Formula, Space group, Functional, Largest eigenvalue of the κ_l tensor at room temperature (HSE06 + BTE) [W/m-K]
Mg3ZnO4, "Pm-3m, #221", hybrid DFT (HSE06), 22.13